Calculated properties

r2SCAN gives MoRu3 [P63/mmc, No. 194] ((0001)-plane biaxial strain: +3%) (remark: doubtful) a strain energy per atom of 43.23 meV atom⁻¹.